Computed values

HSE06 (relaxed in HSE06) run on interstitial F in amorphous Ga-Zn oxide (Ga:Zn = 1:2), at a site where it rests at charge -1 as a fluoride ion, with F bonded to Zn at 2.03 Å, Zn at 2.04 Å, Zn at 2.20 Å, Fermi level at the conduction band minimum, against ½F2 (remark: a learned potential made the glass; not checked against measurements; one site in one model) finished: formation energy (charge -1) = -3.84 eV
RPBE//rev-vdW-DF2 run on acac loss from adsorbed RhO(acac), giving RhO* + acac*, on Rh(211), acac: acetylacetonate (remark: this method puts whole depositions too far uphill) finished: reaction energy (each species adsorbed separately) = -0.34 eV
PW6B95-D3(BJ)//ωB97X-D3(BJ) run on the gas-phase addition MoOCl3 + CH3OH → Mo(CH3O)(OH)Cl3 (remark: not checked against measurements) finished: reaction enthalpy at 298 K = -32.0 kJ/mol
TASK on r2SCAN geometries run on As-site-doped InAs (F-43m) with 5.6×10²⁰ C atoms per cm³ (3.12% of that sublattice), non-SOC calculation, ordered array of charge-neutral dopants, undoped r2SCAN+rVV10 cell parameters (remark: the same calculation in HSE06 missed its lab check) finished: theoretical change in the band gap on doping (between the host-like band edges) = -0.110 eV
PBE0-D3(BJ)/SMD//B3LYP-D4 run on Ge–O bond cleavage in GeF3-OSiH3 (a cluster model of SiGe oxide) by HF and H3O⁺ in aqueous solution, 3 more waters included explicitly, 1 mol dm⁻³ etchant with its components already associated, proceeds associatively (remark: this method missed its lab check; in ωB97M-V/SMD it lies below a neighboring minimum, so is no barrier from that side) finished: Gibbs energy of the third transition state relative to the separated reactants (H transfer, 25 °C) = -13.9 kJ/mol
optB88-vdW//r2SCAN+rVV10 run on W(110) (clean surface), reaction SiH3(NiPr2) → SiH3* + NiPr2* (SiH3(NiPr2) = (diisopropylamino)silane), 1.13 nm² periodic slab model (remark: not checked against measurements) finished: reaction energy (from the separated reactants to the adsorbed products, with the surface annealed) = -2.79 eV
r2SCAN on r2SCAN+rVV10 geometries run on a-SiO2 (4.1 OH/nm²), N atom (in C11H24N3Zr; bonded to 2 C and Zr; N-C 1.44 Å, N-Zr 2.08 Å) of reacted ZrCp(NMe2)3 (turned into C11H24N3Zr (with H from the slab, on O)), surface coverage 0.69 nm⁻² (remark: one small patch, and a learned potential made the glass; the surface is metastable, as it has a lower form; other products may be lower) finished: Bader charge of N (ground state) = -1.28 e, Bader charge of N (with the core hole, counting its charge) = -1.21 e, adsorbate's gain of Bader electrons with the core hole (which overstates the charge transfer) = 0.07
HSE06 on r2SCAN geometries run on amorphous In-Ga-Zn oxide (In:Ga:Zn = 10:1:1), O atom (bonded to 4 In; 3.27 Å from the defect) at interstitial H (charge +1; as a hydroxyl; nearest metals Ga at 2.4 Å, In at 2.6 Å, In at 2.9 Å, In at 3.1 Å and In at 3.3 Å) (remark: such values missed their lab check; a learned potential made the glass; includes a lasting rearrangement of the glass; the sign means little, as η is near 1) finished: quadrupole coupling C_Q of ¹⁷O = -1.25 MHz
RPBE//rev-vdW-DF2 run on reaction Ru(acac)(CO)2* → Ru(acac)(CO)* + CO* on Ru(0001), acac: acetylacetonate (remark: this method puts whole depositions too far uphill) finished: reaction energy (each species adsorbed separately) = -0.89 eV
r2SCAN+rVV10//rev-vdW-DF2 run on adsorbed cyclo[CH(SiI2)CHCHCHCH] on the Si-terminated TaSi2(10-12) surface (remark: the same calculation in rev-vdW-DF2 missed its lab check; some starts fell apart, so it may be short-lived) finished: formation energy (against HI(g), SiH4(g), CH4(g) and H2(g)) = 3.01 eV
HSE06 on r2SCAN+rVV10 geometries run on substitutionally doped 2H-MoS2 (P63/mmc, V on Mo, site fraction 12.5%, N_V = 2.3×10²¹ cm⁻³), layered bulk crystal, periodic neutral dopants, pristine r2SCAN+rVV10 cell, no SOC (remark: this method missed its lab check) finished: optical effective mass along c (undoped host with as many holes in rigid bands) = 1.16 m_e, optical effective mass perpendicular to c (undoped host with as many holes in rigid bands) = 0.786 m_e
ωB97M-V//ωB97X-D3(BJ) run on the gas-phase dissociation MoO2H⁻ → Mo(O)H⁻ + O (remark: not checked against measurements; a ground state's spin is unsure) finished: dissociation energy at 0 K = 7.42 eV
r²SCAN run on a Si dangling bond (backed by three C) near the interface of SiO2 on 4H-SiC(11-20), 0.8 Å into the 4H-SiC from interface 2, total charge +1, reaction: Si-H → bare Si + H in a nearby bond (remark: one path at one site in one model; only H's modes are counted, with one too many at the saddle; the same calculation in HSE06 missed its lab check) finished: zero-point correction to the forward barrier (with hydrogen) = 0.019 eV, zero-point correction to the forward barrier (with deuterium) = 0.014 eV, zero-point correction to the reverse barrier (with hydrogen) = 0.001 eV, zero-point correction to the reverse barrier (with deuterium) = 0.001 eV, zero-point correction to the reaction energy (with hydrogen) = 0.018 eV, zero-point correction to the reaction energy (with deuterium) = 0.013 eV
HSE06 run on hexagonal molybdenum ditelluride, B-for-Te substitution finished: distance from the B atom to its nearest neighbour, Mo (charge 0) = 2.10 Å, displacement of the B atom from the lattice site (charge 0) = 1.15 Å
r2SCAN + transition-state theory with r2SCAN vibrations run on RhSi in P213, Rh on Si's site paired with one Si vacancy (remark: this method missed its lab check on diffusion in compounds) finished: log10 of the defect's own diffusion coefficient in cm²/s at 300 °C = -11.3
PBE0-D3(BJ)/SMD//B3LYP-D4 run on Si–Ge bond cleavage in Si(GeH3)3-GeH3 (a cluster model of SiGe) by OH⁻ in aqueous solution, 3 extra explicit H2O, [etchant] = 1 M, associative pathway (remark: this method missed its lab check; the change with temperature is unreliable; ωB97M-V's barriers for Ge and SiGe are far above those from measured etch rates) finished: log10 of the Eyring rate per bond in s⁻¹ (80 °C, 1 mol/L of etchant) = 1.5